## Si3Ge3N8 [C2]
B3LYP results
remark: doubtful: it includes the strain energy of another functional's geometry
energy of mixing from Ge3N4 and Si3N4 in the I-43d structure: 2.235 meV/atom